DFT results

compound; space group; system; theory; calculated band gap Eg [eV]; measured
AlB7P8; P-6m2, #187; at 6 gigapascals; r2SCAN+D3(BJ); 0.00; -
geikielite (magnesium titanate); -; at 10 gigapascals; GW (G0W0 from PBE); 5.80; MgTiO3 (geikielite, R-3) at ambient pressure: band gap = 3.7 eV
Cs2NaInF6; Fm-3m, #225; -; PBE0@PBE; 8.29; -
Ag2CdSnO4; P4mm; -; DFT-r2SCAN; 0.00; -